DFT (r2SCAN) predicts that Ir$_3$In$_2$S$_2$ (iridium indium sulfide) (space group R-3m, no. 166) has an ε$_2$ at 3 eV excluding the intraband (Drude) term of 8.8 and an ε$_2$ at 5 eV excluding the intraband (Drude) term of 9.6.
DFT (r2SCAN) predicts that La$_2$TiRh$_4$Si$_3$ (lanthanum titanium rhodium silicide) (space group P-4m2, no. 115) has an ε$_2$ at 0.5 eV excluding the intraband (Drude) term of 51, an ε$_2$ at 0.75 eV excluding the intraband (Drude) term of 46, an ε$_2$ at 1 eV excluding the intraband (Drude) term of 33, an ε$_2$ at 1.25 eV excluding the intraband (Drude) term of 28, an ε$_2$ at 1.5 eV excluding the intraband (Drude) term of 17 and an ε$_2$ at 2 eV excluding the intraband (Drude) term of 16.
DFT (r2SCAN) gives MgHfCoRh intermetallic (space group F-43m, no. 216) an ε$_2$ at 0.5 eV excluding the intraband (Drude) term of 40, an ε$_2$ at 0.75 eV excluding the intraband (Drude) term of 29, an ε$_2$ at 1 eV excluding the intraband (Drude) term of 22, an ε$_2$ at 1.25 eV excluding the intraband (Drude) term of 21, an ε$_2$ at 1.5 eV excluding the intraband (Drude) term of 22 and an ε$_2$ at 2 eV excluding the intraband (Drude) term of 20.
DFT (r2SCAN) predicts that Sc$_2$Fe$_3$Ru intermetallic (space group R-3m, no. 166) has an ε$_2$ at 0.5 eV excluding the intraband (Drude) term of 57, an ε$_2$ at 0.75 eV excluding the intraband (Drude) term of 46, an ε$_2$ at 1 eV excluding the intraband (Drude) term of 38, an ε$_2$ at 1.25 eV excluding the intraband (Drude) term of 36, an ε$_2$ at 1.5 eV excluding the intraband (Drude) term of 36 and an ε$_2$ at 2 eV excluding the intraband (Drude) term of 23.
DFT (r2SCAN) predicts that SrHfRh intermetallic (space group P4/nmm, no. 129) has an ε$_2$ at 0.5 eV excluding the intraband (Drude) term of 27, an ε$_2$ at 0.75 eV excluding the intraband (Drude) term of 23, an ε$_2$ at 1 eV excluding the intraband (Drude) term of 14, an ε$_2$ at 1.25 eV excluding the intraband (Drude) term of 18, an ε$_2$ at 1.5 eV excluding the intraband (Drude) term of 20 and an ε$_2$ at 2 eV excluding the intraband (Drude) term of 16.
DFT (r2SCAN) gives Sr$_2$CaMg$_9$ intermetallic (space group R-3m, no. 166) an ε$_2$ at 3 eV excluding the intraband (Drude) term of 4.8 and an ε$_2$ at 5 eV excluding the intraband (Drude) term of 1.6.
DFT (r2SCAN) gives C2 N2 Ta1 Zr3 (space group R-3m, no. 166) an ε$_2$ at 3 eV excluding the intraband (Drude) term of 3.0 and an ε$_2$ at 5 eV excluding the intraband (Drude) term of 9.9.
r²SCAN+rVV10 gives La4SiTe3 (space group I4/mmm) an ε$_2$ at 0.5 eV excluding the intraband (Drude) term of 11, an ε$_2$ at 0.75 eV excluding the intraband (Drude) term of 4.6, an ε$_2$ at 1 eV excluding the intraband (Drude) term of 2.9, an ε$_2$ at 1.25 eV excluding the intraband (Drude) term of 4.8, an ε$_2$ at 1.5 eV excluding the intraband (Drude) term of 6.4 and an ε$_2$ at 2 eV excluding the intraband (Drude) term of 6.9.
DFT (r2SCAN) predicts that CsCl-type CoSi (space group Pm-3m) has an ε$_2$ at 0.5 eV excluding the intraband (Drude) term of 20, an ε$_2$ at 0.75 eV excluding the intraband (Drude) term of 12, an ε$_2$ at 1 eV excluding the intraband (Drude) term of 13, an ε$_2$ at 1.25 eV excluding the intraband (Drude) term of 20, an ε$_2$ at 1.5 eV excluding the intraband (Drude) term of 22 and an ε$_2$ at 2 eV excluding the intraband (Drude) term of 17.
DFT (r2SCAN) predicts that Ca2In3Ga (space group P3m1) has an ε$_2$ at 3 eV excluding the intraband (Drude) term of 16 and an ε$_2$ at 5 eV excluding the intraband (Drude) term of 3.6.
DFT (r2SCAN) gives Sc$_2$Mg$_2$AuCd$_3$ intermetallic (space group P-4m2, no. 115) an ε$_2$ at 3 eV excluding the intraband (Drude) term of 18 and an ε$_2$ at 5 eV excluding the intraband (Drude) term of 8.5.
DFT (r2SCAN) predicts that As1 La2 Ni2 Sb1 (space group P-6m2, no. 187) has an ε$_2$ at 0.5 eV excluding the intraband (Drude) term of 13, an ε$_2$ at 0.75 eV excluding the intraband (Drude) term of 18, an ε$_2$ at 1 eV excluding the intraband (Drude) term of 24, an ε$_2$ at 1.25 eV excluding the intraband (Drude) term of 19, an ε$_2$ at 1.5 eV excluding the intraband (Drude) term of 15 and an ε$_2$ at 2 eV excluding the intraband (Drude) term of 16.
DFT (r2SCAN) gives Y2IrPtIn4 (space group Amm2) an ε$_2$ at 0.5 eV excluding the intraband (Drude) term of 36, an ε$_2$ at 0.75 eV excluding the intraband (Drude) term of 28, an ε$_2$ at 1 eV excluding the intraband (Drude) term of 26, an ε$_2$ at 1.25 eV excluding the intraband (Drude) term of 23, an ε$_2$ at 1.5 eV excluding the intraband (Drude) term of 22 and an ε$_2$ at 2 eV excluding the intraband (Drude) term of 18.
DFT (r2SCAN) predicts that Sc$_2$MgIr$_5$B$_2$ (scandium magnesium iridium boride) (space group P4/mbm, no. 127) has an ε$_2$ at 0.5 eV excluding the intraband (Drude) term of 22, an ε$_2$ at 0.75 eV excluding the intraband (Drude) term of 14, an ε$_2$ at 1 eV excluding the intraband (Drude) term of 14, an ε$_2$ at 1.25 eV excluding the intraband (Drude) term of 14, an ε$_2$ at 1.5 eV excluding the intraband (Drude) term of 20 and an ε$_2$ at 2 eV excluding the intraband (Drude) term of 24.
DFT (r2SCAN) gives Mg$_2$NiRh intermetallic (space group P4/mmm, no. 123) an ε$_2$ at 0.5 eV excluding the intraband (Drude) term of 45, an ε$_2$ at 0.75 eV excluding the intraband (Drude) term of 50, an ε$_2$ at 1 eV excluding the intraband (Drude) term of 40, an ε$_2$ at 1.25 eV excluding the intraband (Drude) term of 28, an ε$_2$ at 1.5 eV excluding the intraband (Drude) term of 21 and an ε$_2$ at 2 eV excluding the intraband (Drude) term of 15.
DFT (r2SCAN) predicts that Pt$_2$ScO$_6$ (platinum scandium oxide) (space group P-31m, no. 162) has an ε$_2$ at 3 eV excluding the intraband (Drude) term of 3.2 and an ε$_2$ at 5 eV excluding the intraband (Drude) term of 8.8.
DFT (r2SCAN) gives WMnRhIr intermetallic (space group Pmmm, no. 47) an ε$_2$ at 0.5 eV excluding the intraband (Drude) term of 38, an ε$_2$ at 0.75 eV excluding the intraband (Drude) term of 37, an ε$_2$ at 1 eV excluding the intraband (Drude) term of 33, an ε$_2$ at 1.25 eV excluding the intraband (Drude) term of 28, an ε$_2$ at 1.5 eV excluding the intraband (Drude) term of 29 and an ε$_2$ at 2 eV excluding the intraband (Drude) term of 44.
DFT (r2SCAN) predicts that Hf4GeC2As (space group P-6m2) has an ε$_2$ at 3 eV excluding the intraband (Drude) term of 11 and an ε$_2$ at 5 eV excluding the intraband (Drude) term of 9.1.
DFT (r2SCAN) predicts that LaMoN$_3$ (lanthanum molybdenum nitride) (space group P4mm, no. 99) has an ε$_2$ at 3 eV excluding the intraband (Drude) term of 9.3 and an ε$_2$ at 5 eV excluding the intraband (Drude) term of 8.9.
DFT (r2SCAN) predicts that CaIr$_2$Si$_2$ (calcium iridium silicide) (space group I4/mmm, no. 139) has an ε$_2$ at 0.5 eV excluding the intraband (Drude) term of 9.3, an ε$_2$ at 0.75 eV excluding the intraband (Drude) term of 12, an ε$_2$ at 1 eV excluding the intraband (Drude) term of 19, an ε$_2$ at 1.25 eV excluding the intraband (Drude) term of 22, an ε$_2$ at 1.5 eV excluding the intraband (Drude) term of 15 and an ε$_2$ at 2 eV excluding the intraband (Drude) term of 14.
DFT (r2SCAN) gives Sc$_3$VO (scandium vanadium oxide) (space group P4/mmm, no. 123) an ε$_2$ at 3 eV excluding the intraband (Drude) term of 12 and an ε$_2$ at 5 eV excluding the intraband (Drude) term of 6.1.
DFT (r2SCAN) predicts that Sr$_2$Pd$_3$PtZn$_4$ intermetallic (space group P-4m2, no. 115) has an ε$_2$ at 3 eV excluding the intraband (Drude) term of 7.6 and an ε$_2$ at 5 eV excluding the intraband (Drude) term of 3.6.
DFT (r2SCAN) predicts that La$_2$FeRu$_3$ intermetallic (space group R-3m, no. 166) has an ε$_2$ at 0.5 eV excluding the intraband (Drude) term of 96, an ε$_2$ at 0.75 eV excluding the intraband (Drude) term of 74, an ε$_2$ at 1 eV excluding the intraband (Drude) term of 61, an ε$_2$ at 1.25 eV excluding the intraband (Drude) term of 47, an ε$_2$ at 1.5 eV excluding the intraband (Drude) term of 38 and an ε$_2$ at 2 eV excluding the intraband (Drude) term of 25.
DFT (r2SCAN) gives Ti$_2$MoNi intermetallic (space group P4/mmm, no. 123) an ε$_2$ at 3 eV excluding the intraband (Drude) term of 18 and an ε$_2$ at 5 eV excluding the intraband (Drude) term of 10.
DFT (r2SCAN) predicts that Ta$_6$NiRu$_5$ intermetallic (space group Immm, no. 71) has an ε$_2$ at 3 eV excluding the intraband (Drude) term of 23 and an ε$_2$ at 5 eV excluding the intraband (Drude) term of 14.
DFT (r2SCAN) predicts that Ni$_2$PtP (nickel platinum phosphide) (space group Cmcm, no. 63) has an ε$_2$ at 0.5 eV excluding the intraband (Drude) term of 44, an ε$_2$ at 0.75 eV excluding the intraband (Drude) term of 42, an ε$_2$ at 1 eV excluding the intraband (Drude) term of 34, an ε$_2$ at 1.25 eV excluding the intraband (Drude) term of 26, an ε$_2$ at 1.5 eV excluding the intraband (Drude) term of 25 and an ε$_2$ at 2 eV excluding the intraband (Drude) term of 19.
DFT (r2SCAN) gives Mg$_5$In$_2$Al intermetallic (space group I4/mmm, no. 139) an ε$_2$ at 3 eV excluding the intraband (Drude) term of 5.8 and an ε$_2$ at 5 eV excluding the intraband (Drude) term of 1.1.
DFT (r2SCAN) gives SrGa$_2$ (strontium digallide) (space group Imma, no. 74) an ε$_2$ at 3 eV excluding the intraband (Drude) term of 20 and an ε$_2$ at 5 eV excluding the intraband (Drude) term of 4.2.
DFT (r2SCAN) predicts that Sc3Zn3N (space group Fd-3m) has an ε$_2$ at 0.5 eV excluding the intraband (Drude) term of 33, an ε$_2$ at 0.75 eV excluding the intraband (Drude) term of 37, an ε$_2$ at 1 eV excluding the intraband (Drude) term of 29, an ε$_2$ at 1.25 eV excluding the intraband (Drude) term of 35, an ε$_2$ at 1.5 eV excluding the intraband (Drude) term of 28 and an ε$_2$ at 2 eV excluding the intraband (Drude) term of 14.
DFT (r2SCAN) predicts that Ni$_2$PtGe$_4$ (nickel platinum germanide) (space group R-3m, no. 166) has an ε$_2$ at 3 eV excluding the intraband (Drude) term of 16 and an ε$_2$ at 5 eV excluding the intraband (Drude) term of 9.9.
DFT (r2SCAN) predicts that Sc$_2$Ti$_3$Zn$_2$ intermetallic (space group R3m, no. 160) has an ε$_2$ at 3 eV excluding the intraband (Drude) term of 14 and an ε$_2$ at 5 eV excluding the intraband (Drude) term of 5.6.
DFT (r2SCAN) predicts that BaMg$_{12}$ intermetallic (space group I4/mmm, no. 139) has an ε$_2$ at 0.5 eV excluding the intraband (Drude) term of 126, an ε$_2$ at 0.75 eV excluding the intraband (Drude) term of 72, an ε$_2$ at 1 eV excluding the intraband (Drude) term of 54, an ε$_2$ at 1.25 eV excluding the intraband (Drude) term of 57, an ε$_2$ at 1.5 eV excluding the intraband (Drude) term of 35 and an ε$_2$ at 2 eV excluding the intraband (Drude) term of 14.